With r²SCAN+D3(BJ)-ATM, we obtain for Nb₅Ta₂ [I4/mmm, #139] a formation energy of 0.00 eV atom⁻¹.
With vdW-DF3-opt2, we obtain for AlRhTaZn [F-43m, #216] a formation energy of -0.33 eV atom⁻¹.
Calculations on As₂Mo₃P [P-62c, #190] with PBEsol yield a formation energy of -0.43 eV atom⁻¹.
With RPA@r²SCAN, we obtain for AgH₆RhSr [F-43m, #216] a formation energy of -0.28 eV atom⁻¹.
With LDA, we obtain for O₆Sc₂SrTi [P-3m1, #164] a formation energy of -3.42 eV atom⁻¹.
Calculations on PdTa₂ [P4/nmm, #129] with rMS-RPBEl (remark: doubtful: it includes the strain energy of another functional's geometry) yield a formation energy of -0.27 eV atom⁻¹.
Calculations on AuCaPd [Imma, #74] with HSE06 yield a formation energy of -0.77 eV atom⁻¹.
With PBEsol, we obtain for HfLuO₆Sb [P312, #149] a formation energy of -2.72 eV atom⁻¹.